Calculated properties

According to DFT-r2SCAN, the (010) surface of V3Mo2Ru (Cmmm) (12.8 Å film) has a density of states within about 0.2 eV of the Fermi energy of 0.730 states/eV per atom.

At the DFT-HSE06 level, Ga2AsSb (P2_1) shows a density of states within about 0.2 eV of the Fermi energy of 0.335 states/eV per atom.